Calculated properties

Crystal; Space group; Case; Theory; Remark; Substitution energy [eV]
Li2O6OsPt; R-3; vanadium-for-Os substitution, site fraction 1/4; PET-OMAD-S (machine-learned potential); -; -4.42
La4Se3S; Pm-3m; N substituting for S, 1 in 4; PBE+D3; doubtful: it includes the strain energy of another functional's geometry; 2.37
HfTe4V; P2/m; Fe_V defect, site fraction 1/4; vdW-DF-cx; doubtful: it includes the strain energy of another functional's geometry; 1.41
Mg2ZnO3; P3m1; In substituting for Zn (site 1 of 2), 1 in 6; revPBE; doubtful: it includes the strain energy of another functional's geometry; 1.32
ordered Sc0.5Al0.5N; R-3m; C_N defect, site fraction 1/14; GGA-PBE; doubtful: it includes the strain energy of another functional's geometry; 3.88
HfZrCN; P3m1; Ti substituting for Hf, 1 in 9; GGA-PBEsol; -; 0.57
tellurium-I; -; Se_Te defect, site fraction 1/27; PET-OMAD-S (machine-learned potential); -; 0.00
GeSiW; I4mm; Ga_Ge defect, site fraction 1/9; PET-MAD-S 1.6 (machine-learned potential); -; -0.31
D022 zirconium trialuminide; I4/mmm; Hg_Al defect (site 2 of 2), site fraction 1/27; WC; doubtful: it includes the strain energy of another functional's geometry; 0.75
Ga6NP5; Cm; Sn_Ga defect (site 2 of 4), site fraction 1/18; GGA-PBEsol; -; 0.89
2H-SiC; P63mc; P substituting for C, 1 in 18; GGA-PBEsol; -; 2.80
LiPt6Cd; P4/mmm; Ni substituting for Cd, 1 in 4; r²SCAN; doubtful: it includes the strain energy of another functional's geometry; 0.70
CaPt5; P6/mmm; Zr_Ca defect, site fraction 1/6; GGA-PBE; doubtful: it includes the strain energy of another functional's geometry; 0.28
ordered Hf0.75Ti0.25Se2; P2/m; Br_Se defect (site 3 of 4), site fraction 1/16; r2SCAN+rVV10; doubtful: it includes the strain energy of another functional's geometry; -0.18
ordered Ca2Si0.5Ge0.5; P4/mmm; Bi_Ge defect, site fraction 1/4; GGA-PBE; doubtful: it includes the strain energy of another functional's geometry; -0.15
hexagonal pentatantalum trisilicide; P63/mcm; Nb_Ta defect (8-fold site), site fraction 1/20; GGA-PBEsol; -; -0.17
C16 NiZr2; I4/mcm; Hf_Zr defect, site fraction 1/16; MACE-MPA-0 (machine-learned potential); -; -0.04
YNi2Si2; I4/mmm; Ag substituting for Ni, 1 in 10; GGA-PBEsol; doubtful: it includes the strain energy of another functional's geometry; 1.46
antimony(III) sulfide; C2/m; As_S defect (3-fold site), site fraction 1/18; DFT-LDA; -; 1.07
ordered Ge1.5Si1.5N4; R-3m; Sb_Si defect, site fraction 1/6; GGA-PBE; doubtful: it includes the strain energy of another functional's geometry; 6.95
CaCuP; P63/mmc; Zn_Cu defect, site fraction 1/8; PET-OMAD-S (machine-learned potential); -; 0.23
CGeSi4; P3m1; Bi_Ge defect, site fraction 1/4; SCAN; doubtful: it includes the strain energy of another functional's geometry; 2.69
Al2GaIn2Sb5; Cm; Pb_Al defect (site 1 of 2), site fraction 1/6; PET-OMAD-S+D3(BJ) (machine-learned potential); -; 0.83
SnGe6Pb; P3m1; Ga substituting for Ge (site 4 of 6), 1 in 24; PET-OMat-S (machine-learned potential); -; -0.04
GeSb2Se4; R3m; As_Se defect (next to 6 Sb), site fraction 1/16; rev-vdW-DF2; doubtful; 0.89
ordered Sc0.5In0.5N; Pmn21; S_N defect (next to 1 In and 3 Sc), site fraction 1/16; AM05; doubtful: it includes the strain energy of another functional's geometry; 0.83
ordered Sn0.5Ge0.5O; P4/nmm; N_O defect (next to 4 Ge), site fraction 1/16; rVV10; -; 3.62
kesterite-type copper zinc tin sulfide; -; Al_Sn defect, site fraction 1/4; PET-OMat-S+D3(BJ) (machine-learned potential); -; -1.65
CGe3; R3m; Al_Ge defect (next to 3 C), site fraction 1/21; DFT-LDA; -; -1.72
alpha-trisilicon tetranitride; P31c; C_N defect (site 4 of 4), site fraction 1/16; PBE+D3; doubtful: it includes the strain energy of another functional's geometry; 3.70
ordered Zr0.5Ti0.5N; P3m1; W_Zr defect, site fraction 1/9; LAK; doubtful: it includes the strain energy of another functional's geometry; 2.87
C3GeSi4; P-43m; Al_Si defect, site fraction 1/16; GGA-PBE; -; 0.30